Simulation summary

Hf2Nb2Ta3TiC8 (space group P1) by hybrid DFT (HSE06) (remark: doubtful: it includes the strain energy of another functional's geometry) → energy of mixing ΔE_mix (reference states: HfNbTi₂C₄ and HfNbTa₂C₄, both in space group C2/m) -10.79 meV/atom